Crystal & Symmetry & Case & Theory & Result \\
\hline
Li2PbHgTe4 & I-42m & - & r2SCAN+rVV10 & mean atomic volume 33.0 Å³ per atom \\
Y12Bi3PdSe8 & C2/m & (10-2) surface & learned potential, on a structure that it relaxed and DFT didn't & ΔE_N* (MLFF energy and relaxation, not DFT-relaxed) -0.96 eV \\
Mg$_{32}$CrV$_{7}$O$_{40}$ & P2/m & - & r2SCANh & calculated density 4.03 g/cm3; energy above the convex hull of competing phases 19 meV/atom \\
Sr$_{2}$SnSiAs$_{4}$ & C2/c & - & r2SCAN & theoretical band gap 0.91 eV \\